First-principles data

Crystal  Symmetry  Theory  Formation energy [eV per atom]
ZnSe$_{2}$C$_{2}$O$_{6}$F$_{6}$  R$\bar{3}$, No. 148  HSE06+D3(BJ)  -1.15
intermetallic Ni$_{4}$In$_{5}$Sn$_{3}$  P$\bar{4}$3m, No. 215  MACE-MPA-0 (machine-learned potential)  -0.18